Computed values

monoclinic (P21/c) ZrO2 with Mg on 3.12% of the cation sites and compensating vacancies on 1.56% of the O sites, clamped to the polar phase's (111) plane at 0% biaxial strain, in its own lowest orientation, one quasi-random Zr31MgO63 cell by r²SCAN+rVV10 (remark: the monoclinic phase is strongly distorted) -> mean q_B(Mg) 1.77 e, mean q_B(Zr) 2.69 e, mean q_B(O) -1.35 e